Computed values

LDA run on Ge2TeSe, sheet finished: mixing energy relative to isostructural GeSe and GeTe sheets = 14.12 meV atom⁻¹